DFT results

| crystal | space group | functional | volume [Å³/atom] |
|---|---|---|---|
| NbWMo2S8 | Cm | PBE+D3(BJ) | 17 |
| In5AlN5P | P3m1 | DFT (PBEsol) | 16 |